Computed values

HSE predicts that Sr on Hf's site next to W on Hf's site in monoclinic HfO2 [P21/c] (charge +1, spin 1/2, about C1 symmetry, nucleus: Hf with 7 O at 2.04 to 2.27 Å, 3.89 Å from the atom with the most spin) (remark: this charge is never the stable one; the isotropic part lacks core polarization) has a principal ¹⁷⁷Hf hyperfine value (smallest in size) of 2.49 MHz, a principal ¹⁷⁷Hf hyperfine value (middle in size) of 2.56 MHz and a principal ¹⁷⁷Hf hyperfine value (largest in size) of 11.0 MHz.
r²SCAN-D4//ωB97X-D3(BJ) gives dissociative electron ionisation of an isolated TaCl4(NiPr2) molecule into TaCl4⁺, neutral NiPr2 and 2 outgoing electrons (remark: not checked against measurements) a thermochemical threshold energy at 0 K of 10.16 eV.
r²SCAN gives GaAlAs2 (P-4m2) with a substitutional S concentration of 3.4×10²⁰/cm³ (1.56% of As lattice sites) (ordered alloy, periodically repeated neutral dopants, lattice constants fixed at the undoped r2SCAN values, no SOC) (remark: not checked against measurements) an energy of the conduction valley at Γ relative to the band edge (undoped host) of 0.074 eV, a change on doping in the energy of the conduction valley at Γ relative to the band edge of -0.024 eV, an energy of the conduction valley at 0.94 of the way from Γ to M relative to the band edge (undoped host) of 0.304 eV and a change on doping in the energy of the conduction valley at 0.94 of the way from Γ to M relative to the band edge of 0.025 eV.
r²SCAN+rVV10 + harmonic transition-state theory on rescaled rev-vdW-DF2 geometries and vibrations predicts that outward migration of hydrogen at the Al/Ru-terminated (110) surface of RuAl (adsorbed hydrogen at 10.5 atoms/nm² (8 per cell), the least strongly bound atom going from its preferred site ≤2.15 Å deep to its preferred surface site, co-adsorbates left on the surface, classical hopping without tunneling) (remark: not checked against measurements; the slab may have a lower magnetic state) has a log10 of the rate constant in s⁻¹ (200 °C) of 12.8, a log10 of the rate constant in s⁻¹ (300 °C) of 12.9 and a log10 of the rate constant in s⁻¹ (400 °C) of 13.0.
HSE06 ΔSCF on r²SCAN+rVV10 geometries gives an F atom (in C4F6; bonded to C; F-C 1.38 Å; one of 3 alike) of reacted hexafluorobutadiene (turned into C5H3F6 (with CH3 from the slab, on Si)) on α-cristobalite SiO2(101) with 2.4 OSiMe3 and 2.4 OH per nm² (coverage 0.61 per nm²) (remark: not checked against measurements; one of several forms of this termination; other products may be lower) a core-level F 1s binding-energy shift (relative to F bonded to C in gaseous C4F6, a mean over 6 such atoms) of -2.81 eV.
r²SCAN gives a Zn atom (bonded to 4 O; 3.60 Å from the defect) at an O vacancy (charge +2; the missing O was bonded to 3 In and 1 Ga; nearest metals In at 2.0 Å, In at 2.2 Å, Ga at 2.4 Å, In at 2.8 Å and Zn at 3.6 Å) in amorphous InGaZnO4 of low density (4.75 g/cm³) (remark: such values missed their lab check; a learned potential made the glass; includes a lasting rearrangement of the glass) a quadrupole coupling C_Q of ⁶⁷Zn of -16.6 MHz and a field-gradient asymmetry η of 0.71.
r²SCAN+rVV10 predicts that the reaction Si-O + H2S → Si-SH + H-O of one molecule with one Si-O bond in SiO2 glass with six Si atoms per OH group (represented by Si36O75H6) (for one representative 1.61 Å Si–O bond, attacked Si coordinated by 4 O, leaving O by 2 Si, Si–O–Si angle 156°) (remark: not checked against measurements; the glass is a bond-switching model) has an energy of the molecule beside the bond before it reacts (relative to the free gas and the empty glass) of -0.22 eV.
RPBE on r²SCAN geometries gives the neutral V_Mo defect in Mo3Si [Pm-3n] (remark: not checked against measurements) a formation energy (against bulk Mo) of 2.03 eV.
HSE06 ΔSCF on r²SCAN geometries gives a Ga_Al-Ga_Al pair in alpha-Al2O3 [R-3c] (charge 0, atom: Ga with 6 O at 1.90 to 2.05 Å, part of the defect) (remark: such values missed their lab check, which had only other elements) a core-level Ga 2p binding-energy shift (relative to Ga on Al's site at charge 0) of -0.06 eV.
r²SCAN+rVV10 on rev-vdW-DF2 geometries predicts that an ordered monolayer of the carboxylic acid C12H22O2 (R-COOH → RCOO* + H*, R = undec-10-enyl, H* on a surface anion) on bare rutile TiO2(110) (3.49 molecules per nm², 2 per cell) (remark: this kind of calculation missed its lab check; sensitive to the slab's thickness; such changes were mostly too negative; protons moved, so the layer isn't quite the equation's product) has a change in work function on coating (the step in the vacuum level, with no band bending) of -1.46 eV.
ωB97M-V/SMD//B3LYP-D4 with no outer waters predicts that aqueous-phase [Ba(C4H5O6)(H2O)8]+ (tricapped trigonal prismatic, singlet, ligand bound by 1 carboxyl O, protonated at alcohol O ×2 and carboxyl O; ligand, in any protonation state: L-tartrate) has an intrinsic atomic orbital charge on Ba of 1.81 e, an intrinsic atomic orbital charge on the L-tartrate ligand of -0.90 e, a mean intrinsic atomic orbital charge per water ligand of 0.01 e and an intrinsic atomic orbital charge on the most positive H of 0.429 e.
rev-vdW-DF2 predicts that Co(CO)3(NO)(ads) → Co(CO)3(ads) + NO(ads) on CoSi2(111) (Si termination, Co precoverage 5.4 nm⁻²) (lateral cell area: 1.12 nm²) (remark: this method missed its lab check on clean surfaces' barriers; the clean surface's value is doubtful; it binds differently on the clean surface) has an energy of the transition state less that on the clean surface, both relative to the gas of -2.10 eV.